Computed values

With PET-OMat-S (machine-learned potential), we obtain for Mo5W (#123) a ΔH_f of 0.00 eV/atom.